Simulation summary

crystal	space group	system	theory	displacement of the Gd atom from the lattice site (charge +1) [Å]
hafnium oxide	P4₂/nmc	Gd dopant on a Hf site	r²SCAN	0.11